crystal, space group, system, theory, remark, result
IGZO (InGaZnO4), P2/m, "H_{i}–Va_{O} center, Ga and Zn ordered in rows, charge +1, Cs symmetry, local vibrational mode: the highest of 3, mainly a stretch of Ga-H", r²SCAN, -, H→D isotope shift of the defect's harmonic vibrational frequency -326.0 cm⁻¹; H/D wavenumber ratio in the harmonic approximation on deuteration of the defect 1.385
"reaction in water in which H2O2, acting with the H3O⁺ cation, oxidizes the Ge–Si bond of GeH2(SiH3)-SiH3 (a molecular model of SiGe)", -, "3 further explicit waters, etchant at 1 mol/L, its parts already together, one-step oxidation", r²SCAN-D4/SMD//B3LYP-D4, this method missed its lab check; the change with temperature is unreliable; ωB97M-V's barriers for Ge and SiGe are far above those from measured etch rates, log10 of the per-bond transition state theory rate in s⁻¹ at 80 °C with 1 M preformed etchant complex -0.9